PBEsol+U run on tetragonal TiZn₂O₄, Fe_Zn center (4-fold site), 1 in every 8 substituted finished: total magnetization of the cell = 4 μB, largest on-site spin moment = 3.707 μB
DFT-r2SCAN run on ZnGa2Se4 (P-42m), Ge substituting for Ga, 1 in 8 finished: total magnetization of the cell = 0.926 μB, largest on-site spin moment = 0.146 μB
SOGGA run on NbHfAlO₆ (#102), N_O center (site 1 of 3), dopant: N, 8.33% finished: total magnetization of the cell = 1 μB, largest on-site spin moment = 0.524 μB
rMS-RPBEl run on Al₃B₂N₅ (#160), V_Al[0] center (site 2 of 3), periodic cell with 40 atoms finished: total magnetization of the cell = 3 μB, largest on-site spin moment = 0.594 μB
DFT-HSE06 run on Cd₃SSe₂ (#157), As_Se center (site 2 of 2), 1 in every 12 substituted (remark: doubtful) finished: total magnetization of the cell = 1 μB, largest on-site spin moment = 0.215 μB
r²SCAN50 run on In7P4As2Sb (Cm), neutral In-on-P antisite (site 4 of 4), 42-atom cell (remark: doubtful: the moment doesn't fit the electron count, so bands are partly filled on this k-mesh) finished: total magnetization of the cell = 1 μB, largest on-site spin moment = 0.165 μB
DFT-PBEsol run on low cristobalite (SiO₂), Nb_Si center, dopant: Nb, 25% finished: total magnetization of the cell = 1 μB, largest on-site spin moment = 0.397 μB
DFT-PBEsol run on Ta₂O₅ (#65), F_O center (site 2 of 3), dopant: F, 5% (remark: doubtful) finished: total magnetization of the cell = 0.173 μB, largest on-site spin moment = 0.027 μB
r²SCAN+rVV10 run on RhSrO₆I (#149), Rhᵢ[0] center, periodic cell with 27 atoms finished: total magnetization of the cell = 1 μB, largest on-site spin moment = 0.095 μB
DFT-r2SCAN run on wolframite-type NbScO₄ (#13), Y_Nb center, 1 in every 4 substituted finished: total magnetization of the cell = 2 μB, largest on-site spin moment = 0.301 μB
N12-SX run on Al₆Cd₄O₁₂Te (#217), Si_Al center, 1 in every 12 substituted (remark: doubtful) finished: total magnetization of the cell = 1 μB
DFT-PBEsol run on K2RuO2F4 (C2/m), Cl substituting for O, 1 in 8 finished: total magnetization of the cell = 3 μB
DFT (LDA) run on SrBaSiO₄ (#11), V_Ba[0] center, periodic cell with 28 atoms finished: total magnetization of the cell = 1.998 μB, largest on-site spin moment = 0.381 μB
DFT-PBEsol run on wurtzite BeO, Pt_Be center, 1 in every 18 substituted finished: total magnetization of the cell = 1.999 μB
EV93 run on ordered Ga₀.₂Al₀.₈As₀.₄Sb₀.₆ (#160), Zn_Ga center, dopant: Zn, 25% (remark: doubtful: the moment doesn't fit the electron count, so bands are partly filled on this k-mesh) finished: total magnetization of the cell = 0.566 μB, largest on-site spin moment = 0.051 μB
DFT-r2SCAN run on Mn2Cr3AlSe8 (R-3m), neutral Mn-on-Cr antisite, 28-atom cell finished: total magnetization of the cell = 39 μB, largest on-site spin moment = 4.367 μB
DFT-r2SCAN run on 1T-TiS₂, Cr_Ti center, 1 in every 9 substituted (remark: doubtful: the moment doesn't fit the electron count, so bands are partly filled on this k-mesh) finished: total magnetization of the cell = 2.726 μB, largest on-site spin moment = 2.682 μB
r²SCAN+rVV10 run on Sb2S3 (P-1), Si substituting for Sb (site 3 of 4), 1 in 16 finished: total magnetization of the cell = 1 μB, largest on-site spin moment = 0.250 μB
DFT-HSE06 run on WZ GaAs, Pd_Ga center, 1 in every 18 substituted (remark: doubtful) finished: total magnetization of the cell = 0.250 μB, largest on-site spin moment = 0.062 μB
DFT-r2SCAN run on Al₂InP₃ (#146), V_P[0] center (site 3 of 4), periodic cell with 48 atoms finished: total magnetization of the cell = 1 μB, largest on-site spin moment = 0.081 μB
r²SCAN+D3(BJ) run on RbLiBr2 (P4/nmm), Se substituting for Br (6-fold site), 1 in 16 finished: total magnetization of the cell = 1 μB, largest on-site spin moment = 0.577 μB
DFT (LDA) run on Tl2Au4S3 (Pmmn), neutral Tl vacancy, 36-atom cell (remark: doubtful) finished: total magnetization of the cell = 0.007 μB, largest on-site spin moment = 0.002 μB
r²SCAN+D3(BJ) run on Ruddlesden-Popper Sr2TiO4 (I4/mmm), Ta substituting for Ti, 1 in 9 (remark: doubtful) finished: total magnetization of the cell = 0.111 μB, largest on-site spin moment = 0.011 μB
DFT-PBEsol run on chalcopyrite CdSiAs₂, Mn_Si center, dopant: Mn, 25% finished: total magnetization of the cell = 3 μB, largest on-site spin moment = 3.000 μB